DFT results

| Crystal | Space group | System | Theory | Remark | Result |
|---|---|---|---|---|---|
| Fe2Al3Si | Fd-3m | - | DFT-PBEsol | - | N(E) within ~0.4 eV of E<sub>F</sub> 0.597 states/eV per atom |
| BaAl<sub>2</sub>O<sub>4</sub> | P2<sub>1</sub>/m | - | mBJ | - | median optical excitation energy 13.19 eV |
| MgNiIn | Pnma | (100) slab, slab thickness = 17.0 Å | r²SCAN+rVV10 | - | WF 4.11 eV |
| Sr<sub>4</sub>Ti<sub>4</sub>O<sub>11</sub> | Pmm2 | - | hybrid DFT (HSE06) | doubtful: it includes the strain energy of another functional's geometry | formation energy from the elements -3.13 eV per atom |
| HfZrTaS6 | - | sheet | DFT-PBEsol | - | N(E) within ~0.4 eV of E<sub>F</sub> 0.363 states/eV per atom |
| NiAl<sub>8</sub> | I4/mmm | neutral Ni<sub>Al</sub> defect (next to 11 Al and 1 Ni), supercell of 27 atoms | hybrid DFT (HSE06) | - | N(E) within ~0.4 eV of E<sub>F</sub> 0.356 states/eV per atom |
| Ti<sub>2</sub>TaMo<sub>6</sub> | C2/m | - | hybrid DFT (HSE06) | - | calculated band gap 0.00 eV |
| Au<sub>3</sub>In | Pmmn | (001) slab, slab thickness = 10.3 Å | DFT-PBEsol | - | specific surface energy 0.77 J/m^2 |